Simulation summary

## zinc-blende SiGe [F-43m]
DFT (LDA) results
volume: 20.9 Å³ per atom

## 1T-hafnium disulphide [P-3m1], isolated sheet, 4 monolayers
PBE+D3(BJ) results
ionization potential: 6.30 eV

## Ta2AsP [Imm2], (010) facet, 6.8 Å thick film
DFT (LDA) results
remark: doubtful: it includes the strain energy of another functional's geometry
surface energy: 2.83 J/m²

## magnesium chromate [I41/amd], (110) facet, 9.4 Å thick film
AM05 results
remark: doubtful: it includes the strain energy of another functional's geometry
surface energy: 0.61 J/m²